Within r2SCAN, In₂Zn₂Y₃ (C2/m) is found to have a volume of 25 A^3/atom.
SnFeLa₃ (Pm3̄m) was studied in r2SCAN, where its volume equals 29 A^3/atom.
Within r2SCAN, TlPmSe₂O₆ (C2/c) is found to have a volume of 17 A^3/atom.
RhCo₂Se₄ (P1̄) was studied in r2SCAN, where its volume equals 18 A^3/atom.
Within r2SCAN, Zn₃AuCu (P2₁/m) is found to have a volume of 14 A^3/atom.
Within r2SCAN, Na5CaTaP4 (Cc) is found to have a volume of 24 A^3/atom.
Al₃MnNb₁₂ (Pmmm) was studied in r2SCAN, where its volume equals 17 A^3/atom.
Within r2SCAN, YCe₉O₂₀ (P1̄) is found to have a volume of 13 A^3/atom.
PdNi₃La₂Si₄ (P4̄m2) was studied in r2SCAN, where its volume equals 17 A^3/atom.
Within r2SCAN, Ti₂Ca₂SrO₇ (P4₂/mnm) is found to have a volume of 12 A^3/atom.
Within r2SCAN+rVV10, Pu₂URb₃Se₆ (C2/m) is found to have a volume of 32 A^3/atom.
Within r2SCAN, AuRh₈B₅ (C2/m) is found to have a volume of 12 A^3/atom.